Simulation summary

crystal  symmetry  theory  result
trigonal Ga23Si2As12P11 (01-14) surface  P3m1  r2SCAN meta-GGA  surface energy 0.82 J/m2
monoclinic LiMg14InSeS15  Cm  HSE06 hybrid DFT  calculated band gap with spin-orbit coupling 3.85 eV; density 2.32 g/cm³; energy above competing phases 25 meV/atom
hexagonal Ti2S3 (0001) surface  P63/mmc  r2SCAN meta-GGA  surface energy 0.05 J/m2
monoclinic Na2SnSe2S (10-1) surface  C2/m  r2SCAN meta-GGA  surface energy 0.30 J/m2